Computed values

| crystal | symmetry | system | method | cell volume per atom [Å^3/atom] |
|---|---|---|---|---|
| LaYC4 | P4/mmm | 1 + 1 superlattice | DFT (PBEsol) | 15 |
| intermetallic Pd₂Ga₃ | P-3m1 | - | DFT (PBEsol) | 16 |
| intermetallic La₂CoNi | P-3m1 | 1:1 superlattice | DFT (PBEsol) | 22 |
| RbGaAsH | P63mc | - | PET-OMAD-S (machine-learned potential) | 23 |